DFT results

* monoclinic hafnia (#14), carbon substitutional on oxygen, O site type: 3 × Hf at mean 2.08 Å, spin polarization 0 μB at q = +2 and 1 μB at q = +1, metastable minimum used for q = +2: HSE06 (remark: one charge is never the lowest (negative U); the spin is unsure; a lower electronic state was found; the host also self-traps holes; such values missed their lab check) emission width at 0 K (hole capture at charge +1) 0.55 eV
* 4H-silicon carbide (#186), carbon vacancy defect, quasi-cubic C site, spin moment 1 μB in charge state -1 and 0 μB in charge state -2: r²SCAN (remark: one charge is never the lowest (negative U); this level is far from its measurements; such values missed their lab check) emission width at 0 K (hole capture at charge -2) 0.35 eV
* wurtzite AlN (P63mc), Si on Al's site, net spin 1 μB at charge 0 and 0 μB at charge -1: DD-r2SCAN (remark: one charge is never the lowest (negative U); a lower electronic state was found; such values missed their lab check) emission width at 0 K (hole capture at charge -1) 0.69 eV
* alpha-quartz SiO2 (P3221), Sn on Si's site next to a vacancy of O, net spin 1 μB at charge -1 and 0 μB at charge -2: r²SCAN (remark: the same atoms are lower as another defect; such values missed their lab check) emission width at 0 K (hole capture at charge -2) 0.58 eV
* Si (silicon), pair made of a hydrogen interstitial and carbon on a lattice site, net magnetization 1 μB (q = 0), 0 μB (q = -1): HSE06 (remark: such values missed their lab check) emission width at 0 K (hole capture at charge -1) 0.13 eV
* wurtzite GaN (P63mc), F on N's site, net spin 1 μB at charge +1 and 0 μB at charge 0: DD-r2SCAN (remark: one charge is never the lowest (negative U); such values missed their lab check) emission width at 0 K (hole capture at charge 0) 0.45 eV
* β-Si3N4 (P63/m), Si on N's site, on the N site with 3 Si neighbours at a mean 1.73 Å, net spin 1 μB at charge +2 and 0 μB at charge +1: DD-r2SCAN (remark: such values missed their lab check) emission width at 0 K (electron capture at charge +2) 0.67 eV
* monoclinic zirconium dioxide, rhodium substitutional on zirconium, μ_tot(q = -4) = 1 μB, μ_tot(q = -5) = 0 μB, q = -4 in a metastable atomic configuration: HSE06 (remark: one charge is never the lowest (negative U); it has rearranged away from the named sites; one vibration describes it poorly; the host also self-traps holes; such values missed their lab check) emission width at 0 K (hole capture at charge -5) 0.39 eV
* β-gallium(III) oxide (#12), silver substitutional on gallium, at the Ga site with 6 O neighbors (average distance 2.00 Å), spin moment 1 μB in the +1 charge state and 2 μB in the 0 charge state: HSE06 (remark: such values missed their lab check) emission width at 0 K (electron capture at charge +1) 0.58 eV
* GaAs (gallium arsenide), nickel substitutional on gallium, net magnetization 3 μB (q = 0), 2 μB (q = -1): DD-r2SCAN (remark: such values missed their lab check) emission width at 0 K (electron capture at charge 0) 0.11 eV
* alpha-Al2O3 (R-3c), interstitial C, net spin 1 μB at charge +3 and 0 μB at charge +2: r²SCAN (remark: the same atoms are lower as another defect; such values missed their lab check) emission width at 0 K (electron capture at charge +3) 0.72 eV
* sinoite (disilicon dinitride oxide), silicon vacancy defect, μ_tot(q = -1) = 1 μB, μ_tot(q = -2) = 0 μB, q = -2 in a metastable atomic configuration: r²SCAN (remark: one charge is never the lowest (negative U); such values missed their lab check) emission width at 0 K (electron capture at charge -1) 0.67 eV, emission width at 0 K (hole capture at charge -2) 0.48 eV
* zinc-blende SiGe (F-43m), interstitial B, an ordered alloy, net spin 0 μB at charge +1 and 1 μB at charge 0, in a metastable form at charge +1: HSE06 (remark: one charge is never the lowest (negative U); such values missed their lab check) emission width at 0 K (hole capture at charge 0) 0.14 eV
* diamond-cubic Ge (Fd-3m), Ni on Ge's site, net spin 1 μB at charge -1 and 2 μB at charge -2: DD-r2SCAN (remark: the spin is unsure; such values missed their lab check) emission width at 0 K (electron capture at charge -1) 0.07 eV, emission width at 0 K (hole capture at charge -2) 0.05 eV
* HfZrO₄ (HZO) (#7), tungsten substitutional on hafnium, net magnetization 2 μB (q = -2), 1 μB (q = -3): HSE06 (remark: one charge is never the lowest (negative U); the host also self-traps holes; such values missed their lab check) emission width at 0 K (hole capture at charge -3) 0.41 eV
* CuAu-I ordered InGaAs₂ (#115), iridium substitutional on gallium, net magnetization 0 μB (q = +2), 1 μB (q = +1): HISS (remark: such values missed their lab check) emission width at 0 K (electron capture at charge +2) 0.12 eV